Computed values

Task: estimate the r2SCAN+rVV10 result for the reaction O-Hf(OtBu)3* + H2O → O-Hf(OH)(OtBu)2* + tBuOH (co-reactant's ligand exchange; following O-H* + Hf(OtBu)4 → O-Hf(OtBu)3* + tBuOH; the grafted Hf is bonded to two O of the surface) on hydroxylated monoclinic HfO$_{2}$(-111) with 2.3 terminal and 2.3 bridging OH/nm² (1.31 nm² cell) (remark: not checked against measurements).
Answer: adsorption energy before reaction (negative if bound) -1.37 eV, reaction energy with both reactants and products at infinite separation -0.23 eV, energy change from separated reactants to products still adsorbed on the surface -1.50 eV and product desorption energy 1.27 eV

Task: estimate the RPBE result for ZnO [P6$_{3}$mc] (wurtzite structure, under a constant hydrostatic pressure of 8 GPa, in shear on (0001) along [1-100], other stresses relaxed, stress and strain counted from the hydrostatic state) (remark: not checked against measurements).
Answer: ideal shear strength (first maximum of the true stress) 6.60 GPa and engineering shear strain γ$_{m}$ corresponding to the stress maximum 31.5 %

Task: estimate the DFT (LDA) result for a parallel bilayer of GaSe sliding from AbbA BccB to AbbA CaaC stacking (at -4% biaxial strain, sites lettered from the bottom, anions in capitals) (remark: not checked against measurements).
Answer: lattice constant set equal to that of the correspondingly strained monolayer 3.558 Å, change in the electrostatic potential rise from the vacuum below to the vacuum above 49.1 mV, switchable 2D sheet polarization (half the size of the change in dipole per area normal to the plane) 0.218 pC/m, activation energy for interlayer sliding 10.94 meV per unit cell, interlayer slip barrier per unit interface area 0.998 meV Å⁻² and max. interlayer shear stress 249 MPa

Task: estimate the r2SCAN + SOC result for Nb$_{3}$B$_{4}$ [Immm] (remark: not checked against measurements).
Answer: square of the intraband plasma energy along the a axis 39.3 eV², squared Drude plasma frequency (ħω_p)² along b 32.0 eV² and squared Drude plasma frequency (ħω_p)² along c 29.1 eV²

Task: estimate the rev-vdW-DF2 result for the reaction Ti(CH3)2Cp2* → Ti(cyclo[CCHCHCHCH])(CH3)2(Cp)* + H* on N/Ti-terminated TiN(100) (remark: this method missed its lab check).
Answer: intrinsic activation energy of the surface step, from the adsorbed reactant 1.10 eV and apparent activation barrier, referenced to the gas-phase reactant 0.23 eV

Q: What does LAK on r2SCAN geometries give for an In atom (bonded to 5 O; 3.92 Å from the defect) at an O vacancy (charge +2; the missing O was bonded to 4 In; nearest metals In at 2.2 Å, In at 2.6 Å, In at 2.7 Å, In at 2.8 Å and In at 3.6 Å) in am-In$_{2}$O$_{3}$ (remark: such values missed their lab check, which had only other elements; a learned potential made the glass; includes a lasting rearrangement of the glass)?
A: The ¹¹⁵In quadrupolar coupling constant C_Q is 186 MHz.

Task: estimate the r2SCAN+rVV10 result for a zero-bias junction of w-Zn$_{0.67}$Mg$_{0.33}$O(0001) with Ir-terminated IrAl(001) on both sides (8 cation planes thick, ordered alloy with zigzag chains of the rarer cation, CsCl-type IrAl strained to fit the film, abrupt single-domain model) (remark: not checked against measurements; the electrode is strained by up to 6.2%; a band edge is near the Fermi level in r2SCAN+rVV10, so carriers may spill into the film).
Answer: P$_{z}$(film center)/P$_{z}$(bulk) 102 %

Q: What does DD-r2SCAN give for Al on Si's site next to Al on Si's site in Si2N2O [Cmc21] (in its lowest form at each charge) (remark: not checked against measurements)?
A: The defect relaxation volume for q = 0 is 12.8 Å^3.

Task: estimate the LAK on r2SCAN geometries result for an O atom (neighbours Ga at 1.85 Å (which has 4 O), In at 2.09 Å (5 O), In at 2.21 Å (5 O); 2.16 Å from the defect) at an O vacancy (charge +1; the missing O was bonded to 1 In and 2 Ga; nearest metals Ga at 1.8 Å, In at 2.0 Å, Ga at 2.2 Å, Zn at 3.0 Å and In at 3.2 Å) in amorphous indium gallium zinc oxide with an atomic ratio of In:Ga:Zn = 2:3:1 (remark: a learned potential made the glass; this form is never the stable one in HSE06).
Answer: N$_{s}$↑ − N$_{s}$↓ in the atom's PAW sphere 0.006 electrons and atomic p spin population (PAW sphere) 0.064 electrons

Q: What does r2SCAN+rVV10 give for a Hf atom (in C2H3Cl2HfO2; bonded to 2 O and 2 Cl, and to 2 O of the surface) of the adsorbed product of the step O-HfCl3* + AcOH → O-HfCl2(OAc)* + HCl (earlier: HfCl4 binds at O-H and loses Cl as HCl) on α-cristobalite SiO$_{2}$(101) surface with 4.9 single silanol groups per nm² (coverage 0.61 per nm²) (remark: the product may have lower forms)?
A: The shortest Hf–O bond length is 2.16 Å, the maximum bond distance r$_{max}$(Hf–O) is 2.25 Å, the shortest Hf–Cl bond length is 2.33 Å, the maximum bond distance r$_{max}$(Hf–Cl) is 2.38 Å, the minimum Hf–O bond distance to the substrate is 1.94 Å and the length of the longest bond from hafnium to surface oxygen is 2.37 Å.

Q: What does DD-PBE0 on HSE06 geometries give for an Y–Zn defect pair (Y$_{Al}$–Zn$_{Al}$) in w-AlN (charge 0, spin 1/2, about Cs symmetry, nucleus: Y with 5 N at 2.14 to 2.82 Å, part of the defect, 2.17 Å from the atom with the most spin) (remark: the isotropic part lacks core polarization)?
A: The A$_{iso}$(⁸⁹Y) is -10.4 MHz and the A$_{dip}$(⁸⁹Y) (A∥ = A$_{iso}$ + 2A_dip) is -9.03 MHz.

Task: estimate the HSE06 on r2SCAN+rVV10 geometries result for zinc blende ZnO doped with 41.7% Ca on the cation sites (stress-free, one quasi-random Zn28Ca20O48 cell) (remark: not checked against measurements).
Answer: valence band offset relative to the wurtzite phase (anion-aligned) -0.05 eV and conduction-band offset relative to the wurtzite phase, aligned at the anions 0.00 eV

Q: What does r2SCAN+rVV10 give for the band of the bend of SiH bonded to three Si (6 modes per cell) at the reacting site before the step Si-H* + Hf(NEtMe)4 → Si-Hf(NEtMe)3* + HNEtMe on dimerized Si(100) slab (2×1 reconstruction, one terminal H per dimer atom) (1.2 nm² cell) (remark: not checked against measurements)?
A: The infrared intensity per cell for polarization perpendicular to the surface is 0.7 km/mol.

Task: estimate the LAK on r2SCAN geometries result for an O atom (bonded to 1 In and 2 Ga at 1.82 to 2.30 Å) in amorphous indium gallium zinc oxide with an atomic ratio of In:Ga:Zn = 3:1:1 (defect-free, quenched sample 6) (remark: such values missed their lab check; a learned potential made the glass).
Answer: nuclear quadrupole coupling constant C_Q of ¹⁷O 4.85 MHz

Q: What does PBEsol on HSE06 geometries give for a Li–Ti defect pair (Li$_{Ga}$–Ti$_{Ga}$) in β-Ga$_{2}$O$_{3}$ [C2/m] (charge +2, spin 3/2, on the Ga site with 4 O at a mean 1.84 Å and the Ga site with 6 O at a mean 2.00 Å, about Cs symmetry, nucleus: O with 1 Li at 1.89 Å and 2 Ga at 1.89 to 2.01 Å, 2.99 Å from the atom with the most spin, mean of 2 alike) (remark: the ground state is unsure)?
A: The ¹⁷O hyperfine coupling (A$_{xx}$ + A$_{yy}$ + A$_{zz}$)/3 is -11.0 MHz, the anisotropic ¹⁷O hyperfine coupling constant b (A∥ = a + 2b) is -31.9 MHz, the quadrupolar coupling constant χ of oxygen-17 is -7.92 MHz and the atomic spin population (Voronoi partitioning) is 0.638 electrons.

Task: estimate the ωB97M-V/SMD//B3LYP-D4 with no outer waters result for the aqueous conversion of [Hf(C4H2O4)(OH)2(H2O)5] (dodecahedral, singlet, ligand bound by 1 carboxyl O) to [Hf(C4H2O4)(OH)2(H2O)2] (octahedral, singlet, ligand bound by 2 carboxyl O) (balanced by liquid water; ligand, in any protonation state: maleate) (remark: not checked against measurements).
Answer: standard ΔG at 25 °C -34.8 kJ mol⁻¹

Task: estimate the rev-vdW-DF2 result for B in a subsurface interstice of ferromagnetic Ni(100) (1.8 B atoms/nm², most stable site 2.15 to 4.3 Å deep).
Answer: height h of B above the top atoms of the bare surface -3.38 Å, B–Ni NN distance 1.88 Å, B Bader charge 0.04 e and magnetic moment change of the slab -2.1 μB

Q: What does r2SCAN+rVV10 give for clean InP(110) with adsorbed Si$_{2}$H$_{6}$ (coverage 0.68 per nm², intact)?
A: The E$_{vac}$(after adsorption) − E$_{vac}$(before adsorption) is -0.28 eV.

Q: What does rev-vdW-DF2 give for breakdown of CH$_{3}$C(O)$_{2}$CHC(C)O already adsorbed on rhodium (100) into CH$_{3}$C(O)$_{2}$CHCO* and adsorbed C?
A: The length of the breaking C-C bond at the TS is 1.86 Å, the transition-state imaginary-mode wavenumber with immobile slab atoms, sign dropped is 403 cm⁻¹, the Bader charge on the adsorbate in the transition state (net) is -1.40 e and the ΔZPE‡ (forward) is -0.07 eV.

Task: estimate the DFT (r2SCAN) result for a B–C defect pair (B$_{Si}$–C$_{Si}$) in β-Si$_{3}$N$_{4}$ (net spin 2 μB at charge +1 and 1 μB at charge 0, in a metastable form at charge +1) (remark: one charge would lose its carrier to a band; from an extrapolated curve; such values missed their lab check).
Answer: structural relaxation energy of the q = +1 state from the atomic positions of the q = 0 state 0.59 eV and mean number of phonons emitted (Huang–Rhys factor) on relaxing in charge state +1 from the charge 0 geometry 10

Task: estimate the rev-vdW-DF2 result for the reaction Ni(CH2CHCH2)(Cp)* → Ni(cyclo[CCHCHCHCH])(CH2CHCH2)* + H* on Ni-terminated δ-Ni2Si(100) (axes b < a < c) precovered with 4.8 I per nm² (1.05 nm² cell) (remark: this method missed its lab check on clean surfaces' barriers; the layer rearranges into a higher form than its reference, and a lower one may exist; it binds differently on the clean surface).
Answer: transition-state destabilization relative to the clean surface, both energies referenced to the gas (positive = less stable) 2.49 eV

Q: What does DFT (r2SCAN) give for SiC [F-43m] (in biaxial tension in (110), equal strains in the plane, free along its normal)?
A: The biaxial elastic modulus M at small strain is 590 GPa.

Task: estimate the DFT (r2SCAN) result for an In atom (bonded to 5 O; to 6 O without the defect; 3.09 Å from the defect) at interstitial H (charge -1; as a hydroxyl; nearest metals Zn at 2.4 Å, Ga at 2.5 Å, Zn at 2.6 Å, Ga at 2.6 Å and In at 3.1 Å) in amorphous indium gallium zinc oxide with an atomic ratio of In:Ga:Zn = 1:4:1 (remark: not checked against measurements; a learned potential made the glass; metals trap two of the electrons, and in HSE06 such forms are almost never as stable as charge +1; includes a lasting rearrangement of the glass; without the cell's charged background, about 0.2 eV higher per unit of positive charge; with the core hole its sign may differ).
Answer: initial-state contribution to the In 1s binding energy shift from the average over In atoms in the defect-free film -0.09 eV and initial-state In 1s core-level binding energy shift relative to the same atom in the defect-free structure 0.46 eV

Task: estimate the DFT (r2SCAN) result for F bound to the Co vacancy in CoSi$_{2}$ [Fm-3m] (F next to 2 Si) (remark: rough, from a coarse k-mesh).
Answer: Ω$_{rel}$ 6.6 Å^3